First-principles data

With r²SCAN+rVV10, we obtain for a neutral lithium-on-lead antisite (LiPb) (next to 13 Li and 1 Pb) in orthorhombic Li$_{7}$Pb$_{2}$ in Cmmm, no. 65 (supercell of 36 atoms) a density of states within about 0.4 eV of the Fermi level of 0.211 states/eV per atom.
Calculations on titanium at the indium position (TiIn) in trigonal AgInS$_{2}$ in P3m1, no. 156 (1 in every 9 substituted) with r2SCAN yield a density of states within about 0.4 eV of the Fermi level of 0.182 states/eV per atom, a spin polarisation near the Fermi level of 36.35 %, a net spin moment of the cell of 0.736 μB and a largest spin moment on one atom of 0.488 μB.
With r2SCAN, we obtain for Sn3Si5 in P1 a density of states within about 0.4 eV of the Fermi level of 0.131 states/eV per atom.
With GFN1-xTB (tight binding), we obtain for NbMoS4 in Cm (remark: doubtful: it relaxed to a cell whose proportions differ from the given one's by over 8%) a density of states within about 0.4 eV of the Fermi level of 0.579 states/eV per atom.
With PBEsol, we obtain for a neutral carbon-on-silicon antisite (CSi) (site 6 of 7) in monoclinic CSi$_{7}$ in Cm, no. 8 (supercell of 32 atoms) a density of states within about 0.4 eV of the Fermi level of 0.183 states/eV per atom.
Calculations on niobium at the hafnium position (NbHf) in a sheet of HfSeTe (x_Nb = 25%) with SCAN yield a density of states within about 0.4 eV of the Fermi level of 0.335 states/eV per atom.
With PBEsol, we obtain for Si substituting for C (site 2 of 3) in Ta4NbC5 in R-3m (1 in 20) a density of states within about 0.4 eV of the Fermi level of 0.321 states/eV per atom.
With LDA, we obtain for a neutral vacancy on the zirconium sublattice (VZr) in rhombohedral PbTe$_{3}$Zr in R3m, no. 160 (supercell of 35 atoms) a density of states within about 0.4 eV of the Fermi level of 0.368 states/eV per atom.
Calculations on TiBiRu2O6 in R3 with r2SCAN yield a density of states within about 0.4 eV of the Fermi level of 0.411 states/eV per atom, a spin polarisation near the Fermi level of -64.31 % and a largest spin moment on one atom of 0.533 μB.
Calculations on silicon at the germanium position (SiGe) (next to 4 Ge) in rhombohedral ordered Sn$_{0.375}$Ge$_{0.625}$ in R3, no. 146 (1 in every 20 substituted) with PBE yield a density of states within about 0.4 eV of the Fermi level of 0.365 states/eV per atom.
With LDA, we obtain for monoclinic Ni$_{5}$Pt$_{3}$Si$_{8}$ in Pm, no. 6 a density of states within about 0.4 eV of the Fermi level of 0.306 states/eV per atom.
Calculations on germanium at the aluminum position (GeAl) (next to 9 Al and 3 Cu) in monoclinic Al$_{3}$Cu in C2/m, no. 12 (1 in every 27 substituted) with PBE yield a density of states within about 0.4 eV of the Fermi level of 0.346 states/eV per atom.
Calculations on a neutral gallium-on-molybdenum antisite (GaMo) in A15 GaMo$_{3}$ in Pm$\bar{3}$n, no. 223 (supercell of 32 atoms) with PBE yield a density of states within about 0.4 eV of the Fermi level of 0.519 states/eV per atom.
Calculations on cubic FeMnPd$_{6}$ in Fm$\bar{3}$m, no. 225 with PBE yield a density of states within about 0.4 eV of the Fermi level of 0.866 states/eV per atom, a spin polarisation near the Fermi level of -27.80 % and a largest spin moment on one atom of 3.925 μB.
With PBE, we obtain for tetragonal CoNi$_{2}$S$_{4}$ in I4$_{1}$/amd, no. 141 a density of states within about 0.4 eV of the Fermi level of 0.512 states/eV per atom.
With rev-vdW-DF2, we obtain for a neutral S vacancy (next to 2 Mo and 1 Ti) in TiMo2TaS8 in Pmm2 (24-atom cell) a density of states within about 0.4 eV of the Fermi level of 0.442 states/eV per atom.
With PBE, we obtain for a neutral N vacancy (next to 6 Zr) in ZrTiN2 in R-3m (32-atom cell) a density of states within about 0.4 eV of the Fermi level of 0.371 states/eV per atom.
With PBE, we obtain for In substituting for Cd in Li2CdPd in Fm-3m (12.5% In) (remark: doubtful) a density of states within about 0.4 eV of the Fermi level of 0.327 states/eV per atom.
With LDA, we obtain for a neutral vacancy on the sulfur sublattice (VS) (next to 3 Ti) in trigonal S$_{2}$SnTe$_{2}$Ti in P3m1, no. 156 (supercell of 24 atoms) a density of states within about 0.4 eV of the Fermi level of 0.606 states/eV per atom.
With vdW-DF-cx, we obtain for orthorhombic Hf in Cmcm, no. 63 (with +0.75% equibiaxial strain applied parallel to (10$\bar{1}$0)) a density of states within about 0.4 eV of the Fermi level of 0.885 states/eV per atom.
With rSCAN, we obtain for a neutral molybdenum-on-tungsten antisite (MoW) in tetragonal MoNbSi$_{6}$W in I4mm, no. 107 (supercell of 36 atoms) a density of states within about 0.4 eV of the Fermi level of 0.212 states/eV per atom.
Calculations on substitutional aluminum (AlSn) in beta-Sn in I4$_{1}$/amd, no. 141 (x_Al = 12.5%) with PBEsol yield a density of states within about 0.4 eV of the Fermi level of 0.500 states/eV per atom.
Calculations on oxygen at the carbon position (OC) in trigonal Al$_{2}$CNZr$_{4}$ in P$\bar{3}$m1, no. 164 (1 in every 4 substituted) with PBEsol yield a density of states within about 0.4 eV of the Fermi level of 0.382 states/eV per atom.
Calculations on a neutral vacancy on the niobium sublattice (VNb) (site 2 of 2) in orthorhombic MoNb$_{2}$S$_{8}$W in Pmm2, no. 25 (supercell of 24 atoms) with LDA yield a density of states within about 0.4 eV of the Fermi level of 0.284 states/eV per atom.
With PBEsol, we obtain for As substituting for Ge in diamond-cubic Ge in Fd-3m (6.25% As) a density of states within about 0.4 eV of the Fermi level of 0.200 states/eV per atom.
Calculations on Sb substituting for Sn (site 2 of 4) in Sn4SiGe5 in Imm2 (5% Sb) with r2SCAN yield a density of states within about 0.4 eV of the Fermi level of 0.099 states/eV per atom.
With r2SCAN, we obtain for orthorhombic ScSi$_{4}$Zr$_{3}$ in Imm2, no. 44 a density of states within about 0.4 eV of the Fermi level of 0.369 states/eV per atom.
Calculations on MgCu4Sn in F-43m with MS2 yield a density of states within about 0.4 eV of the Fermi level of 0.193 states/eV per atom.
Calculations on orthorhombic AuHO$_{2}$ in Pmn2$_{1}$, no. 31 with AM05 yield a density of states within about 0.4 eV of the Fermi level of 0.396 states/eV per atom.
Calculations on an isolated sheet of SSe$_{2}$Sn$_{4}$Te$_{5}$ with PBE yield a density of states within about 0.4 eV of the Fermi level of 0.299 states/eV per atom.
Calculations on Ca2In in Pnma with PBEsol yield a density of states within about 0.4 eV of the Fermi level of 0.785 states/eV per atom.
With WC, we obtain for LaS in Immm a density of states within about 0.4 eV of the Fermi level of 0.529 states/eV per atom.